Calculated properties

Compound & Space group & System & Method & Remark & Result \\
\hline
a-InGaZnO (In:Ga:Zn = 5:1:6) & - & metal with a share of the trapped electrons at an O vacancy holding one H (charge -1; with two electrons trapped on metals) & HSE06 on r²SCAN geometries & such values missed their lab check; a learned potential made the glass; most sites may ionize in a larger cell; most sites are probably less stable than at charge +1 & mean absolute ⁶⁷Zn quadrupolar coupling constant C_Q over 11 sites where that atom is Zn 18.7 MHz; ⁶⁷Zn C_Q magnitude (min of 11 Zn sites) 7.8 MHz; ⁶⁷Zn C_Q magnitude (max of 11 Zn sites) 34.6 MHz; standard deviation (1σ) of the magnitude of the ⁶⁷Zn quadrupolar coupling constant C_Q over 11 Zn sites 9.1 MHz; mean absolute ⁷¹Ga quadrupolar coupling constant C_Q over 5 sites where that atom is Ga 28.0 MHz; ⁷¹Ga QCC magnitude (C_Q), min. of 5 sites where the metal is Ga 11.7 MHz \\
Ce_Zn-doped MgZnO₂ (Pmc2_1, 3.12% of Zn sites, 6.6×10^20 cm^-3) & - & ordered alloy supercell, periodic charge-neutral doping, pristine r2SCAN lattice constants, SOC not included & LAK on r²SCAN geometries & not checked against measurements & electron–dopant coupling strength (RMS matrix element × cell volume, Δk = 0.56 Å⁻¹, 0.78 eV from the CB edge) 72 eV Å³ \\
adsorbate-free 4H-SiC(112̄0) surface & - & C atom (in C4H12NSi; bonded to 3 H and N; one of 2 alike) of reacted SiMe3(NMe2) (split into C4H12NSi (on C and Si) and CH3 (on Si)), adsorbed at a surface density of 0.93 × 10¹⁴ per cm² & PBEsol ΔSCF on r²SCAN+rVV10 geometries & its lab check passed, but had no case like this; other products may be lower & C 1s core ionization energy (relative to the vacuum level of the surface with no adsorbate, calibrated using one experimental peak) 291.11 eV; carbon 1s core-electron binding energy shift (ΔCEBE) from the same level in the substrate 3.01 eV \\
bare anatase-phase TiO₂ (101) substrate & - & C atom (bonded to H and 2 C; one of 2 alike) of intact adsorbed thiophene, adsorbed at a surface density of 0.86 × 10¹⁴ per cm² & HSE06 ΔSCF on r²SCAN+rVV10 geometries & its lab check passed, but had no case like this & C 1s core ionization energy (relative to the vacuum level of the surface with no adsorbate, calibrated using one experimental peak) 290.12 eV \\
Al₃Sc & Pm3̄m & titanium atoms randomly occupying scandium lattice sites, concentration 23% on the scandium sublattice, 5.8 per 100 sites overall & r²SCAN on PBEsol geometries & - & estimated relative weight of Sc states in the Fermi-level PDOS 47 %; estimated relative weight of Al states in the Fermi-level PDOS 26 %; estimated relative weight of Ti states in the Fermi-level PDOS 27 % \\
antipolar orthorhombic (Pbca) ZrO2 with Al on 12.5% of the cation sites and compensating vacancies on 3.12% of the O sites & - & clamped to the polar phase's (111) plane at +2% biaxial strain, in its own lowest orientation, one quasi-random Zr28Al4O62 cell & DFT (PBEsol) & not checked against measurements; the antipolar phase is strongly distorted & minimum pseudocubic lattice parameter 5.075 Å; median of the three pseudocubic lattice parameters 5.105 Å; longest pseudocubic lattice constant 5.151 Å \\
Y/H co-substituted tetragonal ZrO₂ of space group P42/nmc, with Y on 3.12% of cation sites and H on 1.56% of anion sites & - & unstressed, disorder represented by a single Zr₃₁YO₆₃H quasirandom cell & HSE06 hybrid DFT & not checked against measurements & minimum pseudocubic lattice parameter 5.081 Å; median of the three pseudocubic lattice parameters 5.081 Å; longest pseudocubic lattice constant 5.203 Å \\
non-polar orthorhombic (Pbcn) HfO2 with Y on 6.25% of the cation sites and W on 3.12% of the cation sites & - & stress-free, one quasi-random Hf29Y2WO64 cell & DFT-LDA & not checked against measurements & computed band gap (counting any defect levels) 3.09 eV \\
Hf-O bond of Hf(OH)₃-OTi(OH)₃ (model cluster of doped or mixed HfO₂) cleaved in water by HCl & - & 3 more waters included explicitly, 1 mol dm⁻³ etchant with its components already associated, metal first takes up the new ligand & PBE0-D3(BJ)/SMD//B3LYP-D4 & this method missed its lab check; includes the metal's uptake of water; the metal may hold too few waters; forms with a further bridge, which can be much lower, were left out & ΔG of the product complex vs. separated reactants (25 °C) -43.8 kJ/mol \\
gas-phase formation of SiF₂(CH₂CH₃)₂ and Zn(C₂H₅)F from SiF₃CH₂CH₃ and Zn(C₂H₅)₂ via ligand exchange & - & - & ωB97X-D3(BJ) & - & 298 K reaction entropy at 1 bar -8.4 J/(mol K); zero-point energy correction to the reaction enthalpy 1.4 kJ/mol \\
B1 MgO & - & vacancy-scandium pair (V_Mg–Sc_Mg), charge +2, spin 3/2, about C2v symmetry, nucleus: Mg with 6 O at 2.01 to 2.24 Å, 2.24 Å from the atom with the most spin, mean of 2 alike & HSE06 hybrid DFT & - & ²⁵Mg quadrupolar coupling constant CQ 5.72 MHz; asymmetry parameter of the electric-field-gradient (EFG) tensor 0.04; integrated spin magnetization in the atom's Voronoi volume 0.007 electrons; site-projected net spin of s character (PAW sphere) -0.002 electrons; spin-up minus spin-down p occupation in the atom's PAW sphere 0.001 electrons; atomic d spin population ρd (PAW sphere) 0.002 electrons \\
Si–N bond-breaking reaction in the etching of SiCN by aqueous HF₂⁻ with NH₄⁺, modeled by the Si(CH₂SiH₃)(OH)₂-NHSiH₃ cluster & - & 3 additional explicit water molecules, 1 M preassociated etchant, associative pathway & PBE0-D3(BJ)/SMD//B3LYP-D4 & this method missed its lab check; ωB97M-V's Si-N barriers are far below those from measured etch rates & largest free energy barrier at 25 °C measured from the reactants or any preceding minimum 62.3 kJ/mol; decadic logarithm of the Eyring–Polanyi rate per bond in s⁻¹ at 25 °C with the pre-formed etchant complex at 1 mol dm⁻³ 1.9 \\